bayerite (H3AlO3) | PBE+D3(BJ) | minimum distance from O to its nearest neighbors: 0.980 Å | longest center-to-vertex distance in the O coordination polyhedron: 0.988 Å
RuIrO4 [P21/c] | r2SCAN | minimum distance from O to its nearest neighbors: 1.979 Å | longest center-to-vertex distance in the O coordination polyhedron: 2.008 Å
LiAlW2O8 [#3] | PBE | minimum distance from O to its nearest neighbors: 1.812 Å | longest center-to-vertex distance in the O coordination polyhedron: 2.096 Å
ScCu2InO4 [#10] | PBEsol | minimum distance from O to its nearest neighbors: 1.817 Å | longest center-to-vertex distance in the O coordination polyhedron: 1.824 Å
SnSiO4 [#4] | PBE | minimum distance from O to its nearest neighbors: 1.631 Å | longest center-to-vertex distance in the O coordination polyhedron: 2.002 Å
α-Ga4GeO8 [C2/m] | r2SCAN | minimum distance from O to its nearest neighbors: 1.826 Å | longest center-to-vertex distance in the O coordination polyhedron: 2.080 Å
CdZn5O6 [Cm] | LDA | minimum distance from O to its nearest neighbors: 1.918 Å | longest center-to-vertex distance in the O coordination polyhedron: 2.148 Å
ScBiO3 [#9] | PBEsol | minimum distance from O to its nearest neighbors: 2.069 Å | longest center-to-vertex distance in the O coordination polyhedron: 2.452 Å
GaAl3O6 [#8] | PBEsol | minimum distance from O to its nearest neighbors: 1.763 Å | longest center-to-vertex distance in the O coordination polyhedron: 2.061 Å
MoWO6 [#99], uniaxial strain ε = -1.5% along [100] | PBEsol (remark: doubtful) | minimum distance from O to its nearest neighbors: 1.699 Å
hafnium zirconate [#4] | PBEsol | minimum distance from O to its nearest neighbors: 2.034 Å | longest center-to-vertex distance in the O coordination polyhedron: 2.243 Å
CaSn2CdO4 [Pm] | LDA | minimum distance from O to its nearest neighbors: 2.040 Å | longest center-to-vertex distance in the O coordination polyhedron: 2.804 Å
BaSrO20 [#89] | PBE+D3(BJ) (remark: doubtful) | minimum distance from O to its nearest neighbors: 1.232 Å
HfTi3O8 [P2] | PBEsol | minimum distance from O to its nearest neighbors: 1.859 Å | longest center-to-vertex distance in the O coordination polyhedron: 2.156 Å
Na2H2OS [#6] | LDA | minimum distance from O to its nearest neighbors: 0.978 Å | longest center-to-vertex distance in the O coordination polyhedron: 0.978 Å
K3TaNb2O9 [#8] | PBEsol | minimum distance from O to its nearest neighbors: 1.892 Å | longest center-to-vertex distance in the O coordination polyhedron: 2.119 Å